First-principles data

Compound	Case	Functional	Remark	Result
a-In–Ga–Zn–O with cation ratio In:Ga:Zn = 2:1:1	In atom (bonded to 6 O at 2.09 to 2.41 Å), quenched, defect-free, sample ID 3	LAK on r2SCAN geometries	such values missed their lab check, which had only other elements; a learned potential made the glass; the sign means little, as η is near 1	QCC C_Q for In-115 -185 MHz
HCOOH adsorbed at the bare (110) facet of RuAl	adsorbed without dissociation, 1.00/nm²	r2SCAN+rVV10	at best metastable, as a reacted form is lower in r2SCAN+rVV10	net atoms-in-molecules (Bader) charge on the adsorbate -0.82 e; Φ(with adsorbate) − Φ(without adsorbate) -0.60 eV
hydroxylated m-HfO2(-111) with 2.3 terminal and 2.3 bridging OH groups per nm²	band of the rock of CH3 bonded to N (the 2nd highest in wavenumber of 3 such; one mode per cell) at the reacting site after the step O-H* + SiMe2(NMe2)2 → O-SiMe2(NMe2)* + HNMe2, slab model with a cell area of 1.3 nm²	r2SCAN+rVV10	not checked against measurements; the product may have lower forms	absolute IR intensity A per cell (E-field perpendicular to the surface) 0.6 km/mol
amorphous In-Ga mixed oxide with a molar In-to-Ga ratio of 1:2	O atom (bonded to 2 In and 1 Ga; 3.75 Å from the defect) at an O vacancy holding two H (charge +2; as one H on metal and a hydroxyl; the missing O was bonded to 1 In and 2 Ga; nearest metals Ga at 1.8 Å, In at 2.1 Å, Ga at 2.2 Å, In at 3.3 Å and Ga at 3.6 Å)	HSE06 on r2SCAN geometries	such values missed their lab check; a learned potential made the glass; the structure isn't a minimum in HSE06	C_Q(¹⁷O) 5.30 MHz